BLYP gives Fe3Pt2Ni (space group C2/m) a DOS near EF (about ±0.2 eV) of 0.677 states/eV per atom, a spin polarization near EF of -54.62 % and a maximum spin magnetic moment on a single atom of 2.803 μB.